Calculated properties

- BaSn3, film with its surfaces parallel to the (0001) planes, approx. thickness 8 Å, Ga instead of the outermost Sn: GGA-PBEsol calculated band gap 0.00 eV
- NbWMo2 (F-43m), Zr substituting for W, 1 in 8: r2SCAN+SOC DOS within ~0.4 eV of EF 0.521 states/eV per atom
- ScIn (P4/mmm), v_Sc^×, Sc-rich limit, 32-atom supercell: r²SCAN E_form 1.36 eV
- Pt5InGe (P4/mmm), Ir_Pt (12-fold site), 1/20 substitution: optB88-vdW (remark: doubtful: it includes the strain energy of another functional's geometry) substitution energy 1.18 eV
- CaScSe2 (P4/mmm): r2SCAN+rVV10 DOS within ~0.2 eV of EF 0.422 states/eV per atom, Fermi-surface average of vF 5.580 10⁵ m/s
- TiAl3N4 (I4/mmm), v_N^× (next to 5 Al and 1 Ti), periodic cell with 40 atoms: HISS DOS within ~0.4 eV of EF 0.171 states/eV per atom
- tetragonal KNbO3, Mo_Nb, 1/6 substitution: AM05 calculated maximum gap around the Fermi energy 1.316 eV, calculated electronic gap between occupied and empty levels 0.000 eV
- Ti3VAl2N2(11-20) slab (P3m1), film thickness 7.3 Å: r2SCAN+D3(BJ) DOS within ~0.2 eV of EF 0.593 states/eV per atom
- Ga2Sn2Bi (P4/mbm): PET-OMAD-S (machine-learned potential) (remark: without LO-TO splitting) highest phonon wavenumber at q = 0 (without LO–TO splitting) 146 cm^-1
- Hg3Zn2Te5 (Cm), Cu_Zn, 1/6 substitution: GGA-PBEsol substitution energy 0.86 eV
- Tl2ZnF4(100) slab (I4/mmm), film thickness 10.3 Å: HISS conduction band minimum below the vacuum level 2.59 eV
- InGa3Al4As8 (Pm), As_Ga^× (site 1 of 3), 32-atom simulation cell, with respect to the elemental phases: LDA (remark: doubtful: it includes the strain energy of another functional's geometry) E_form 1.71 eV